PTaO4 in Cmmm by MS2 → calculated band gap 0.0 eV
potassium zinc bismuth arsenide K4ZnBiAs in R3m, biaxial ε∥ = -0.5%, (10-10) plane by DFT (LDA) → calculated band gap 0.4 eV
strontium magnesium sulfide SrMgS2 in R-3m by HSE06@PBE → calculated band gap 3.6 eV
AlScGa4In2O12 in P1 by HSEsol → calculated band gap 3.8 eV